With DFT (PBE), we obtain for LiGeF₃ (space group P6₃mc) a mass density of 3.19 g/cm^3, an energy above the convex hull of competing phases of 8 meV per atom and a cohesive energy per atom of 4.20 eV/atom.

Calculations on NiPtZn₂ (space group Pmmm) with DFT (r2SCAN) yield a mass density of 12.35 g/cm^3, an energy above the convex hull of competing phases of 20 meV per atom, a cohesive energy per atom of 3.75 eV/atom and a total DOS at the Fermi energy of 0.23 per eV per atom.

With r²SCAN+rVV10, we obtain for NaScIn₂Cl₆ (space group Fm-3m) a mass density of 3.20 g/cm^3, an energy above the convex hull of competing phases of 17 meV per atom and a cohesive energy per atom of 3.68 eV/atom.

Calculations on InTeBr (space group P2₁/c) with r²SCAN+rVV10 yield a mass density of 5.14 g/cm^3, an energy above the convex hull of competing phases of -10 meV per atom and a cohesive energy per atom of 2.90 eV/atom.

Calculations on Mg₃Sn (space group I4/mmm) with DFT (r2SCAN) yield a mass density of 3.55 g/cm^3, an energy above the convex hull of competing phases of 88 meV per atom, a cohesive energy per atom of 2.21 eV/atom and a total DOS at the Fermi energy of 0.34 per eV per atom.

With DFT (r2SCAN), we obtain for ZnMo₃S₄ (space group P1) a mass density of 5.62 g/cm^3, an energy above the convex hull of competing phases of 12 meV per atom and a cohesive energy per atom of 4.56 eV/atom.

Calculations on Ta₃In (space group P4/mmm) with DFT (PBEsol) yield a mass density of 14.88 g/cm^3 and a total DOS at the Fermi energy of 0.51 per eV per atom.

With r²SCAN+rVV10, we obtain for TlCu₃TiSe₄ (space group P-43m) a mass density of 5.77 g/cm^3 and a cohesive energy per atom of 3.89 eV/atom.

With r²SCAN+rVV10, we obtain for Zn₂SbP₂I (space group C2/c) a mass density of 5.20 g/cm^3, an energy above the convex hull of competing phases of 54 meV per atom and a cohesive energy per atom of 2.74 eV/atom.

With r²SCAN+rVV10, we obtain for LiO₂ (space group C2/m) a mass density of 2.00 g/cm^3, an energy above the convex hull of competing phases of 208 meV per atom and a cohesive energy per atom of 3.28 eV/atom.

With DFT (r2SCAN), we obtain for Ti₄MoC₄N (space group R-3m) a mass density of 5.79 g/cm^3, an energy above the convex hull of competing phases of 55 meV per atom, a cohesive energy per atom of 6.96 eV/atom and a total DOS at the Fermi energy of 0.34 per eV per atom.

Calculations on BeCN2 (space group Fmm2) with DFT (r2SCAN) yield a mass density of 1.72 g/cm^3, an energy above the convex hull of competing phases of 121 meV per atom and a cohesive energy per atom of 5.72 eV/atom.

With DFT (r2SCAN), we obtain for MgTi₃N₄ (space group Cmmm) a mass density of 4.87 g/cm^3, an energy above the convex hull of competing phases of -2 meV per atom, a cohesive energy per atom of 6.13 eV/atom and a total DOS at the Fermi energy of 0.31 per eV per atom.

Calculations on PtTl (space group P6₃/mmc) with DFT (r2SCAN) yield a mass density of 15.91 g/cm^3, a cohesive energy per atom of 3.92 eV/atom and a total DOS at the Fermi energy of 0.339 per eV per atom.

Calculations on MoSe2O7 (space group P1) with r²SCAN+rVV10 yield a mass density of 4.31 g/cm^3 and a cohesive energy per atom of 4.38 eV/atom.

With r²SCAN+U, we obtain for SrNiAl₂O₆ (space group P-31m) a mass density of 4.09 g/cm^3 and an energy above the convex hull of competing phases of -6 meV per atom.

With DFT (r2SCAN), we obtain for TmTl₇ (space group Fm-3m) a mass density of 11.93 g/cm^3, an energy above the convex hull of competing phases of 29 meV per atom and a total DOS at the Fermi energy of 0.60 per eV per atom.

With DFT (r2SCAN), we obtain for CsB(OH)₄·2H₂O (space group C2) a mass density of 2.67 g/cm^3, an energy above the convex hull of competing phases of -13 meV per atom and a cohesive energy per atom of 4.09 eV/atom. When CsB(OH)4(H2O)2 (α, I-4) is measured, the density is 2.51 g/cm³.

With rev-vdW-DF2, we obtain for LiZnN (space group P63mc) a mass density of 4.87 g/cm^3. Measurements on LiZnN (antifluorite type, F-43m) find a density of 4.61 g/cm³.

With r²SCAN+U, we obtain for Li₃MoF₆ (space group P-3c1) a mass density of 3.63 g/cm^3 and an energy above the convex hull of competing phases of -12 meV per atom.

With DFT (r2SCAN), we obtain for BiTi2PS2 (space group R-3m) a mass density of 5.55 g/cm^3, an energy above the convex hull of competing phases of 60 meV per atom, a cohesive energy per atom of 4.63 eV/atom and a total DOS at the Fermi energy of 0.46 per eV per atom.

With r²SCAN+rVV10, we obtain for ThTe5 (space group P4/nmm) a mass density of 7.20 g/cm^3, a cohesive energy per atom of 3.80 eV/atom and a total DOS at the Fermi energy of 0.516 per eV per atom.

Calculations on RbHClF (space group Cm) with DFT (r2SCAN) yield a mass density of 2.49 g/cm^3.

With DFT (r2SCAN), we obtain for MgZnSi₂O₆ (space group Pbcn) a mass density of 3.65 g/cm^3, an energy above the convex hull of competing phases of 11 meV per atom and a cohesive energy per atom of 5.73 eV/atom.